Formula	Symmetry	System	Functional	Remark	Result
F6KMnV	P312	(11-20) surface plane, film thickness 5.5 Å	HSE06	-	ionization energy 6.32 eV
Ca2ZnGa6	C2/m	(110) surface, 15.1 Å film	r2SCAN+D3(BJ)	-	calculated band gap Eg 0.00 eV
trirutile O6Ta2V	-	substitutional F impurity at the O site (F_{O}) (site 2 of 2), on 1 of 24 sublattice sites	r2SCAN	not the ground state	M_tot per cell 11 μB; maximum local spin moment 2.236 μB
F8Ni2Pt	C2/m	-	PBEsol	not the ground state	bulk modulus K 81 GPa
PdAu12Ag3	P4/mmm	neutral Au vacancy (site 4 of 5), 32-atom cell, from the pure elements	r2SCAN	-	E_f 0.67 eV
CoTi	Pnma	(010) surface plane, film thickness 10.2 Å	r2SCAN	-	E_vac − EF 4.51 eV
CaHfIr	P4/nmm	(100) surface plane, film thickness 6.7 Å	PBEsol	-	electronic density of states near the Fermi level (within about 0.2 eV) 1.019 states/eV per atom
N4NbTa2Zr	P-6m2	-	HSE06	-	electronic density of states near the Fermi level (within about 0.2 eV) 0.169 states/eV per atom
ZrCuGa	Imm2	neutral Cu-on-Ga antisite, 24-atom cell	r2SCAN	-	electronic density of states near the Fermi level (within about 0.4 eV) 0.669 states/eV per atom
CoIr5Rh4	P4/mmm	substitutional Ag impurity at the Ir site (Ag_{Ir}) (site 2 of 3), with 20% silver	HSE12s	doubtful: the cell isn't fully relaxed	electronic density of states near the Fermi level (within about 0.4 eV) 0.647 states/eV per atom; spin polarization ratio near the Fermi energy -2.86 %; M_tot per cell 1.654 μB; maximum local spin moment 2.588 μB
SbSc5Se5	-	film with its surfaces parallel to the (100) planes, around 12 Å in thickness, indices relative to the ordered structure's axes, outermost Sc exchanged for Bi	optB88-vdW	-	ionization energy 4.16 eV
scheelite-type GeO4Zr	-	substitutional Ce impurity at the Zr site (Ce_{Zr}), on 1 of 4 sublattice sites	DD-r2SCANH	-	calculated maximum gap around the Fermi energy 4.492 eV; calculated energy separation between the highest filled and lowest empty states 4.492 eV
AlAsGeSr2	P-1	-	r2SCAN	-	calculated maximum gap around the Fermi energy 0.366 eV; calculated energy separation between the highest filled and lowest empty states 0.366 eV
Mg2RhSi	P6_3/mmc	(11-20) surface plane, film thickness 10.4 Å	HSE06	-	calculated band gap Eg 0.00 eV
As3B7P2Sb2	R3m	-	AM05	-	calculated maximum gap around the Fermi energy 0.359 eV; calculated energy separation between the highest filled and lowest empty states 0.359 eV
NbO4V	Pmma	-	r2SCAN+SOC	-	magnetic moment per atom 0.33 Bohr magnetons per atom